| Crystal | Functional | Remark | Result | experiment |
|---|---|---|---|---|
| Fm-3m HfO2(111) on R3m InSe(0001) | r2SCAN+rVV10 with HSE06 band edges | - | valence band offset ΔEv (positive if lower in InSe) -2.27 eV; conduction band offset ΔEc (positive if lower in InSe) 2.04 eV | - |
| SnO₂(100) deposited on hexagonal MoTe₂(0001) | r2SCAN+rVV10 with HSE06 band edges | - | valence band offset ΔEv (positive if lower in MoTe₂) -3.33 eV; conduction band offset ΔEc (positive if lower in MoTe₂) -1.69 eV | - |
| CaCN₂(01-12) deposited on CaF₂(110) | r2SCAN+rVV10 with HSE06 band edges | - | valence band offset ΔEv (positive if lower in CaF₂) 4.63 eV; conduction band offset ΔEc (positive if lower in CaF₂) -0.01 eV | - |
| hexagonal CdS(10-10) deposited on BaZnOS(110) | r2SCAN+rVV10 with HSE06 band edges | - | valence band offset ΔEv (positive if lower in BaZnOS) -0.76 eV; conduction band offset ΔEc (positive if lower in BaZnOS) -1.94 eV | - |
| P-4m2 InGaAs2(112) [zincblende (110)] on I-42d ZnSnAs2(110), fit 2 | r2SCAN+rVV10 | not checked against measurements | valence band offset ΔEv (positive if lower in ZnSnAs₂) -0.03 eV; conduction band offset ΔEc (positive if lower in ZnSnAs₂) -0.07 eV | - |
| ε-GaSe(0001) deposited on Si(111) | r2SCAN+rVV10 with HSE06 band edges | - | valence band offset ΔEv (positive if lower in Si) -0.26 eV; conduction band offset ΔEc (positive if lower in Si) 0.41 eV | the interface of Si with GaSe: valence band offset 0.74 eV (Si's edge is the higher, amorphous Si on cleaved GaSe, photoemission), conduction band offset 0.2 eV (in size, amorphous Si on cleaved GaSe, photoemission) |
| F-43m AlSb(110) on I4/m Ba2CaWO6(112) | r2SCAN+rVV10 with HSE06 band edges | - | valence band offset ΔEv (positive if lower in Ba₂CaWO₆) 3.42 eV; conduction band offset ΔEc (positive if lower in Ba₂CaWO₆) 0.73 eV | - |
| CuGaSe₂(101) deposited on Th₃N₄(0001) | r2SCAN+rVV10 with HSE06 band edges | - | valence band offset ΔEv (positive if lower in Th₃N₄) 0.08 eV; conduction band offset ΔEc (positive if lower in Th₃N₄) -0.79 eV | - |
| ZrGeO₄(001) deposited on Pb₃O₄(100) | r2SCAN+rVV10 with HSE06 band edges | - | valence band offset ΔEv (positive if lower in Pb₃O₄) -1.52 eV; conduction band offset ΔEc (positive if lower in Pb₃O₄) 2.56 eV | - |
| LuNbO₄(010) deposited on CaMoO₄(112) | r2SCAN+rVV10 with HSE06 band edges | - | valence band offset ΔEv (positive if lower in CaMoO₄) 0.12 eV; conduction band offset ΔEc (positive if lower in CaMoO₄) 0.51 eV | - |
| AlSb(100) deposited on cubic CdSe(100), coincidence cell 3 | r2SCAN+rVV10 with HSE06 band edges | - | valence band offset ΔEv (positive if lower in CdSe) 0.83 eV | - |
| TiO₂(101) [P4₂/mnm] deposited on SrSb₂O₆(11-20) | r2SCAN+rVV10 with HSE06 band edges | - | valence band offset ΔEv (positive if lower in SrSb₂O₆) 2.03 eV; conduction band offset ΔEc (positive if lower in SrSb₂O₆) 0.55 eV | - |
| P-3m1 Cs2PtC2(11-20) on F-43m BeS(110) | r2SCAN+rVV10 with HSE06 band edges | - | valence band offset ΔEv (positive if lower in BeS) 2.47 eV; conduction band offset ΔEc (positive if lower in BeS) -0.09 eV | - |
| P4/nmm SnO(001) on I4/mmm BaO2(001) | r2SCAN+rVV10 with HSE06 band edges | - | valence band offset ΔEv (positive if lower in BaO₂) 3.42 eV; conduction band offset ΔEc (positive if lower in BaO₂) -0.19 eV | - |
| P4mm BaTiO3(100) on Fm-3m RbCl(100) | r2SCAN+rVV10 with HSE06 band edges | - | valence band offset ΔEv (positive if lower in RbCl) 0.67 eV; conduction band offset ΔEc (positive if lower in RbCl) -2.33 eV | - |
| F-43m AlAs(110) on I-42d CuGaSe2(110) | r2SCAN+rVV10 with dielectric-dependent hybrid r2SCAN band edges | - | valence band offset ΔEv (positive if lower in CuGaSe₂) -0.31 eV | - |
| Zn₂PN₃(100) deposited on WS₂(0001) | r2SCAN+rVV10 with HSE06 band edges | - | valence band offset ΔEv (positive if lower in WS₂) -0.12 eV; conduction band offset ΔEc (positive if lower in WS₂) 2.59 eV | - |
| MnS(100) deposited on Sb₂Se₃(101) | r2SCAN+rVV10 with HSE06 band edges | - | valence band offset ΔEv (positive if lower in Sb₂Se₃) 0.82 eV; conduction band offset ΔEc (positive if lower in Sb₂Se₃) 2.30 eV | - |
| CuAlSe₂(103) deposited on CuInSe₂(103) | r2SCAN+rVV10 | not checked against measurements | valence band offset ΔEv (positive if lower in CuInSe₂) -0.18 eV; conduction band offset ΔEc (positive if lower in CuInSe₂) 1.33 eV | - |
| AlInP₂(100) [zincblende (110)] deposited on GaP(110) | r2SCAN+rVV10 with dielectric-dependent hybrid r2SCAN band edges | not checked against measurements | valence band offset ΔEv (positive if lower in GaP) -0.08 eV; conduction band offset ΔEc (positive if lower in GaP) -0.01 eV | - |
| I-42d AgAlSe2(110) on I-42d MgGeP2(110) | r2SCAN+rVV10 with dielectric-dependent hybrid r2SCAN band edges | not checked against measurements | valence band offset ΔEv (positive if lower in MgGeP₂) -0.43 eV; conduction band offset ΔEc (positive if lower in MgGeP₂) 0.09 eV | - |
| SnSe₂(0001) deposited on Te(10-10) | r2SCAN+rVV10 with HSE06 band edges | - | valence band offset ΔEv (positive if lower in Te) -1.28 eV; conduction band offset ΔEc (positive if lower in Te) -0.42 eV | - |
| AlP(110) deposited on ZnGeAs₂(110) | HSE | not checked against measurements | valence band offset ΔEv (positive if lower in ZnGeAs₂) -1.24 eV; conduction band offset ΔEc (positive if lower in ZnGeAs₂) -0.03 eV | - |
| MgMoN₂(10-12) deposited on tetragonal BaTiO₃(100) | r2SCAN+rVV10 with HSE06 band edges | - | valence band offset ΔEv (positive if lower in BaTiO₃) 3.04 eV; conduction band offset ΔEc (positive if lower in BaTiO₃) 1.03 eV | - |